CoSi [P213], Co on Si's site paired with one Si vacancy; PBEsol + transition-state theory with r2SCAN vibrations (remark: the same calculation in r2SCAN missed its lab check on diffusion in compounds; uses lower magnetic states in which it wasn't relaxed); lg D of the migrating defect, D in cm² s⁻¹, 300 °C -12.2
amorphous HfO2 with 6.7 OH/nm², tetrakis(ethylmethylamido)hafnium adsorbed on a full inhibitor layer of (dimethylamino)trimethylsilane (bound by SiMe3(NMe2) + H* → SiC3H9* + C2H7N; 2.5 per nm²), 1.19 nm² of surface per supercell; transition-state theory on optB88-vdW//r2SCAN+rVV10 (remark: not checked against measurements; one patch of a glass that a learned potential made; with estimated vibrations); Arrhenius activation energy for molecular desorption (250 °C) 1.19 eV; log10 k_des (k_des in s⁻¹) for desorption of the intact molecule at 150 °C 6.2; log10 k_des (k_des in s⁻¹) for desorption of the intact molecule at 250 °C 8.9; log10 k_des (k_des in s⁻¹) for desorption of the intact molecule at 350 °C 10.8
CsCl-type HgLu, at the r2SCAN equilibrium geometry; r2SCAN meta-GGA; areal ballistic conductance for transport normal to the (001) plane 0.541 ×10¹⁵ S/m²; areal ballistic conductance for transport normal to the (110) plane 0.639 ×10¹⁵ S/m²; areal ballistic conductance for transport normal to the (111) plane 0.681 ×10¹⁵ S/m²
ZB gallium monoarsenide, Pd_Ga, defects of charge -1, ignoring scattering from mobile carriers; r2SCAN + T-matrix and Boltzmann transport (remark: this method missed its lab check on dopants that give free carriers; the defect's scattering is probably a little low; rough, as its electronic state depends on the k-points; rough, as an atom is too loosely held to be harmonic; sensitive to a small gap between the defect's levels); defect concentration n_d that lowers κ_L by 10% at 300 K 4.3e+18 per cm³; defect concentration n_d that lowers κ_L by 50% at 300 K 7.3e+19 per cm³
clean InAs (110), reaction Al (adatom) + In (top layer) → Al (top layer) + In (adatom) (an adatom's exchange into the top layer), slab model with a 1.57 nm² lateral cell; r2SCAN+rVV10 (remark: not checked against measurements; its electronic state is in doubt); ΔE_rxn -0.87 eV
amorphous mixed oxide of indium, gallium and zinc in the atomic proportions 4:2:3, Ga atom (neighbours O at 1.82, 1.91 and 1.95 Å; H at 1.57 Å; nearest metal Zn at 2.97 Å; 1.57 Å from the defect) at an O vacancy holding one H (charge -1; as H on metal; the missing O was bonded to 1 In, 1 Ga and 1 Zn; nearest metals Zn at 1.8 Å, In at 1.8 Å, In at 2.8 Å, In at 2.9 Å and Ga at 3.1 Å); LAK on r2SCAN geometries (remark: such values missed their lab check; a learned potential made the glass; metals trap two of the electrons, and in HSE06 such forms are almost never as stable as charge +1); ⁷¹Ga NMR quadrupolar coupling parameter C_Q -24.6 MHz; EFG tensor asymmetry 0.81
AlN (wurtzite), B content 16.7% of cation sites, (0001) thin film, in-plane biaxial strain -1%, one Al40B8N48 quasirandom supercell, homogeneous ferroelectric switching along the path through the planar h-BN-like configuration; DFT-LDA; P_s = ΔP/2 along the c axis 149.5 μC cm⁻²
gas-phase dissociation SiH2(NEt2) → SiH2 + NEt2; B2GP-PLYP-D3(BJ)//ωB97X-D3(BJ) (remark: not checked against measurements); bond strength (BDE, 0 K) 3.02 eV
AlN (wurtzite), In content 16.7% of cation sites, (0001) thin film, in-plane biaxial strain 0%, one Al40In8N48 quasirandom supercell, homogeneous ferroelectric switching along the path through the planar h-BN-like configuration; r2SCAN+rVV10 (remark: not checked against measurements); polarization reversal barrier 508.9 meV per formula unit; energy difference between the reversed and initial states at fixed dopant positions 0.3 meV per formula unit; P_s = ΔP/2 along the c axis 130.4 μC cm⁻²
reaction HI* → H* + I* on Al-terminated θ-CuAl2(001) precovered with 13.7 O per nm², slab area 1.46 × 10⁻¹⁴ cm² per cell; rev-vdW-DF2 (remark: this method missed its lab check on clean surfaces' barriers; the surface itself rearranges; the layer rearranges into a lower form than its reference; the layer has a lower arrangement that the search missed; the barrier may be far too high, as the path may not begin at the reactant's lowest pose; the saddle has no imaginary mode on a rigid slab; counts from the reactant's rearranged layer; the top may be too high, as its layer is in a higher form than the reactant's; may include a further rebuilding of the surface; the saddle is mainly another motion than the bond's breaking); reverse activation energy relative to the separately adsorbed products 3.44 eV
surface dissociation step PF2* + * → PF* + F* on Al/Ni-terminated NiAl(110); optB88-vdW//rev-vdW-DF2 (remark: the same calculation in rev-vdW-DF2 missed its lab check); activation barrier relative to the adsorbed reactant 0.08 eV
sinoite (disilicon dinitride oxide), N_O, charge +1, spin 1, about Cs symmetry, nucleus: N with 3 Si at 1.69 to 1.74 Å, 2.73 Å from the atom with the most spin, mean of 2 alike; HSE06 hybrid DFT (remark: HSE06, which gave the structure, may spread the hole too far); N_p↑ − N_p↓ in the atom's PAW sphere 0.061 electrons
As(SH) → As + SH (gas phase); r2SCAN-D4//ωB97X-D3(BJ) (remark: not checked against measurements); bond strength (BDE, 0 K) 2.61 eV
(001)-oriented ferroelectric PbTiO3 film (P4mm) sandwiched between short-circuited TiN(001) electrodes, 16 cation planes thick, ending in TiO2 below and PbO above, rock-salt TiN strained to fit the film, abrupt single-domain model, polarized toward the top interface; RPBE on r2SCAN+rVV10 geometries (remark: the same calculation in HSE06 missed its lab check; the electrode is strained by up to 8.1%; sensitive to the k-mesh; carriers spilled into the film in r2SCAN+rVV10, so barriers and fields reflect a pinned band edge, not the interface); Schottky barrier for electrons Φ_Bn (P away from the contact) -0.05 eV; conduction-band offset from the electrode Fermi level (P toward the interface) -0.23 eV; E_F − E_V at the interface that the polarisation points away from 1.81 eV; Schottky barrier for holes Φ_Bp (P toward the contact) 1.99 eV
4H-carborundum, Cu_Si, 4H polytype, charge 0, spin 3/2, on the hexagonal site of Si, about C3v symmetry, nucleus: Si with 4 C at 1.86 to 1.90 Å, 3.1 Å from the atom with the most spin, mean of 3 alike; HSE06 hybrid DFT (remark: the isotropic part lacks core polarization); Fermi-contact hyperfine coupling a for silicon-29 4.54 MHz; A_dip(²⁹Si) (A∥ = A_iso + 2A_dip) -0.57 MHz
clean α-Al2O3(0001), surface O atom (bonded to 5 Al; 2.2 Å below the adsorbate-free surface's top heavy atom; one of 2 alike) beside reacted AlEt3 (split into C2H5Al (on O) and 2 × C2H5 (on Al)), coverage = 0.73/nm2; r2SCAN ΔSCF on r2SCAN+rVV10 geometries (remark: its lab check passed, but had no case like this; other products may be lower); O 1s core-level binding energy (CLBE, from the surface's pre-adsorption vacuum level, aligned to one measured peak) 535.73 eV; XPS chemical shift of O 1s from the substrate component 0.39 eV; O 1s core-level shift excluding final-state screening, relative to the same line of the substrate 0.43 eV; final-state (screening) contribution to the O 1s binding energy shift from the substrate line -0.04 eV
amorphous mixed oxide of indium, gallium and zinc in the atomic proportions 3:2:1, O atom (bonded to 4 In; 3.18 Å from the defect) at interstitial H (charge +1; as a hydroxyl; nearest metals In at 2.4 Å, In at 2.6 Å, Ga at 2.6 Å, Ga at 2.6 Å and Zn at 2.7 Å); LAK on r2SCAN geometries (remark: such values missed their lab check; a learned potential made the glass; the sign means little, as η is near 1); ¹⁷O quadrupolar coupling constant C_Q -1.95 MHz
h-BN [P63/mmc], vacancy of B next to interstitial H, at the measured lattice, charge -1, spin 1/2, about C2v symmetry; PBEsol on HSE06 geometries; combined contribution of all boron atoms to the net spin magnetisation 0.04 electrons; combined contribution of all hydrogen atoms to the net spin magnetisation 0.03 electrons; combined contribution of all nitrogen atoms to the net spin magnetisation 0.93 electrons
bare GaN(10-10) with adsorbed AlMe2Cl, coverage 1.01 per nm², reacted: split into AlCH3Cl (on Ga and N) and CH3 (on Ga), 1 Al-C bond opened; HSE06-D3//r2SCAN+rVV10 (remark: not checked against measurements; counts from the monomer, though the vapour can be largely dimers; other products may be lower); energy of reactive adsorption from the gas phase, negative for exothermic adsorption -3.77 eV
reaction EtCpH* → (EtCp)* + H* on Si-terminated CoSi2(111), EtCpH: 1-ethylcyclopentadiene; RPBE//rev-vdW-DF2; apparent activation energy relative to the gas-phase reactant 0.83 eV
H_i in a-In-Ga-O (In:Ga = 1:5), structure 4, 180 atoms per cell; HSE06 + transition-state theory with r2SCAN prefactors (remark: a learned potential made the glass; the activation energy is too high, to judge by measurements); base-10 logarithm of the defect diffusivity in cm²/s at 100 °C in the +1 charge state -19.3; base-10 logarithm of the defect diffusivity in cm²/s at 200 °C in the +1 charge state -15.5; base-10 logarithm of the defect diffusivity in cm²/s at 300 °C in the +1 charge state -13.0; base-10 logarithm of the defect diffusivity in cm²/s at 400 °C in the +1 charge state -11.2
ferroelectric HfO2 (space group Pca2_1) doped with aluminum at 12.5% of the cation sites in clusters of neighboring atoms and compensated by vacancies at 3.12% of the oxygen sites, Hf28Al4O62 supercell, zero stress; DFT-LDA (remark: not checked against measurements); Hill bulk modulus, B_H 202 GPa; Hill-averaged shear modulus 99 GPa
short-circuited capacitor of tetragonal P4mm KNbO3(001) with Ni-terminated NiAl(001) electrodes, film: 17 cation layers, termination: KO, electrodes: NiAl (CsCl prototype) strained to the film, model: abrupt single-domain; r2SCAN+rVV10 (remark: not checked against measurements); out-of-plane strain at the film center relative to bulk with the same in-plane lattice parameters -0.9 %; bulk-averaged out-of-plane polar cation–anion offset Δz_bulk 0.14 angstrom
pair of neutral Mo and Sb atoms in vacuum, lowest-energy state found, with respect to the isolated atoms; scalar-relativistic LDA (remark: not checked against measurements); interatomic potential at 1.4 Å 46.82 eV; interatomic potential at 1.5 Å 30.50 eV; interatomic potential at 1.6 Å 19.02 eV; interatomic potential at 1.8 Å 5.455 eV; interatomic potential at 2 Å -0.539 eV; interatomic potential at 2.2 Å -2.825 eV